Simulation summary

According to r2SCAN on r2SCAN+rVV10 geometries, a C atom (bonded to 3 H and C; 3.1 Å above the adsorbate-free surface's top heavy atom) of intact adsorbed AlEt3 on unpassivated germanium (100) in the p(2×2) tilted-dimer structure (adsorption density 0.78 nm⁻²) (remark: at best metastable, as a reacted form is lower) has a ground-state q$_{Bader}$(C) of 0.02 e, an atoms-in-molecules (AIM) charge on C with the core vacancy present and its charge counted of -1.10 e and a number of electrons gained by the adsorbate on core-hole formation from Bader analysis, which overestimates the charge transfer of 0.13.